First-principles data

gaseous AlMe(OH2), name: aqua(methyl)aluminium | r2SCAN-D4//ωB97X-D3(BJ) (remark: not checked against measurements; more diffuse functions might bind the anion more; the ion is at best metastable) | VDE of the anion (dissociated into weakly bound fragments): 0.53 eV
gaseous PdCp, name: (cyclopentadienyl)palladium | PBE0-D3(BJ)//ωB97X-D3(BJ) (remark: not checked against measurements) | VDE of the anion after isomerisation: 1.58 eV
gaseous InMe3(NHMe2), name: (dimethylamine)trimethylindium | B2GP-PLYP-D3(BJ)//ωB97X-D3(BJ) (remark: not checked against measurements; the ion is at best metastable) | VDE of the anion (dissociated into weakly bound fragments): 1.08 eV
gaseous ZnEtI, name: ethyliodozinc | CCSD(T)//ωB97X-D3(BJ) (remark: not checked against measurements; probably a little low, as the bonds to iodine come out too short) | anion VDE: 1.39 eV
gaseous HfCl(NH2)3, name: triamidochlorohafnium | B2GP-PLYP-D3(BJ)//ωB97X-D3(BJ) (remark: not checked against measurements; the ion is at best metastable) | anion VDE: 0.99 eV
gaseous WF(NH2), name: amidofluorotungsten | B2GP-PLYP-D3(BJ)//ωB97X-D3(BJ) (remark: not checked against measurements) | anion VDE: 1.19 eV
gaseous ZrMeF, name: fluoro(methyl)zirconium | ωB97M-V//ωB97X-D3(BJ) (remark: not checked against measurements) | anion VDE: 0.90 eV
gaseous Ti(OEt), name: ethoxotitanium | CCSD(T)//ωB97X-D3(BJ) (remark: not checked against measurements) | anion VDE: 0.96 eV